We ran WC on MgYAg2 (P4/mmm) and found that its density of states within about 0.4 eV of the Fermi energy is 0.631 states/eV per atom. When Au₆Sb₃TeSe₂ (Cm) is calculated with N12, the density of states within about 0.4 eV of the Fermi energy is 0.401 states/eV per atom. We ran HSE06 on Au₃Cu₂ (C2/m) and found that its density of states within about 0.4 eV of the Fermi energy is 0.222 states/eV per atom. When ordered Ta₂.₅Nb₀.₅C₂ (P4/m) is calculated with r2SCAN+SOC, the density of states within about 0.4 eV of the Fermi energy is 0.390 states/eV per atom and the mixing energy relative to Nb₃C₂ and Ta₃C₂ in the P4/mbm structure is 2.636 meV/atom. When WSb2 (I4/mcm) is calculated with r2SCAN, the density of states within about 0.4 eV of the Fermi energy is 0.601 states/eV per atom and the maximum phonon frequency at Γ (simulation cell) is 189.7 1/cm. We ran LDA on Heusler NbRu₂Ga and found that its density of states within about 0.4 eV of the Fermi energy is 0.138 states/eV per atom. When Nb4Co3Ir5 (P2/m) is calculated with PBEsol+SOC, the density of states within about 0.4 eV of the Fermi energy is 1.296 states/eV per atom, the maximum spin magnetic moment on a single atom is 0.609 μB and the highest atom-resolved orbital moment m_L in absolute value is 0.050 μB. We ran r2SCAN on Ti5VC6 (P-3m1) and found that its density of states within about 0.4 eV of the Fermi energy is 0.218 states/eV per atom. When VCuAl (P4/nmm) is calculated with vdW-DF-cx, the density of states within about 0.4 eV of the Fermi energy is 0.576 states/eV per atom. We ran optB86b-vdW on Sc2MoAl3 (R-3m) and found that its density of states within about 0.4 eV of the Fermi energy is 0.755 states/eV per atom. We ran r2SCAN on PtAu (P4/nmm) ((2,2) superlattice) and found that its density of states within about 0.4 eV of the Fermi energy is 0.864 states/eV per atom, its orientationally averaged unscreened plasma frequency is 5.906 eV, its free-carrier plasma energy in the ab plane is 6.387 eV, its c-axis Drude plasma frequency is 4.801 eV, its (ρλ)_avg over directions is 8.864 10⁻¹⁶ Ω m² and its basal-plane ρλ is 7.458 10⁻¹⁶ Ω m². When Nb3WO8 (Pm-3m) (+2.4% uniaxial strain along [111], other dimensions held) is calculated with HSE06, the density of states within about 0.4 eV of the Fermi energy is 0.727 states/eV per atom, the E_strained − E_unstrained is 5.705 meV/atom and the uniaxial stress (tension positive) is 8.064 GPa. We ran vdW-DF2 on Sn₃Pb₃Si₄Ge₂ (Cm) and found that its density of states within about 0.4 eV of the Fermi energy is 0.089 states/eV per atom. When La₃Y₃Zn₃AlGa₂ (Imm2) is calculated with HSE06, the density of states within about 0.4 eV of the Fermi energy is 0.565 states/eV per atom. We ran optB86b-vdW on NiPt₂Cu₂Ga (P2/m) and found that its density of states within about 0.4 eV of the Fermi energy is 0.516 states/eV per atom. When TaF₄ (I4/mmm) is calculated with rVV10 (remark: doubtful: it relaxed to a cell whose proportions differ from the given one's by over 8%), the density of states within about 0.4 eV of the Fermi energy is 0.580 states/eV per atom and the maximum phonon frequency at Γ (simulation cell) is 593.8 1/cm. When Ta8MnMo (P-1) is calculated with LDA, the density of states within about 0.4 eV of the Fermi energy is 0.930 states/eV per atom. We ran BLYP on Pd₂AgAu (P2/m) and found that its density of states within about 0.4 eV of the Fermi energy is 0.638 states/eV per atom. When TiIr (Cmmm) is calculated with optB88-vdW, the density of states within about 0.4 eV of the Fermi energy is 0.821 states/eV per atom. When HfTiWCu (Imm2) is calculated with PBEsol, the density of states within about 0.4 eV of the Fermi energy is 0.733 states/eV per atom and the maximum phonon frequency at Γ (simulation cell) is 250.6 1/cm. We ran r2SCAN+SOC on In₃Ga₂B₂Bi₇ (R3m) and found that its density of states within about 0.4 eV of the Fermi energy is 0.188 states/eV per atom. We ran PBEsol on ordered Nb₃Te₀.₅Se₀.₅ (Pm-3) and found that its density of states within about 0.4 eV of the Fermi energy is 0.560 states/eV per atom, its polycrystalline shear modulus in the Voigt-Reuss-Hill approximation is 88.19 GPa, its E_VRH is 227.8 GPa, its maximum phonon frequency at Γ (simulation cell) is 279.4 1/cm, its mixing energy relative to Nb₃Te and Nb₃Se in the Pm-3n structure is 17.12 meV/atom and its isotropic Poisson ratio (VRH) is 0.291. When Mn₅Fe₃ (R32) is calculated with PBEsol, the density of states within about 0.4 eV of the Fermi energy is 1.447 states/eV per atom, the spin polarisation in the vicinity of the Fermi level is 10.40 %, the polycrystalline shear modulus in the Voigt-Reuss-Hill approximation is 111.8 GPa, the E_VRH is 280.8 GPa, the maximum phonon frequency at Γ (simulation cell) is 369.9 1/cm and the maximum spin magnetic moment on a single atom is 1.640 μB. When SrYAu₂Zn₂ (C2/m) is calculated with HSE06, the density of states within about 0.4 eV of the Fermi energy is 0.552 states/eV per atom.